Formula & Space group & Theory & Result \\
\hline
Ba₂FeTe₃ & Pnma & r2SCAN+rVV10 & electrons per atom (filled shells, Ba 5p) 6.0; band centre from the valence band top (filled shells, Ba 5p) -13.57 eV; electrons per atom (filled shells, Fe 3d) 6.5; band centre from the valence band top (filled shells, Fe 3d) -3.23 eV; electrons per atom (filled shells, Te 5s) 1.8; band centre from the valence band top (filled shells, Te 5s) -10.72 eV \\
MoNbO₆Sr₂ & Fm3̄m & r2SCAN+U & electrons per atom (filled shells, Nb 4d) 2.7; band centre from the valence band top (filled shells, Nb 4d) -5.82 eV; electrons per atom (filled shells, Mo 4d) 4.1; band centre from the valence band top (filled shells, Mo 4d) -3.60 eV; electrons per atom (filled shells, O 2p) 5.1; band centre from the valence band top (filled shells, O 2p) -4.41 eV \\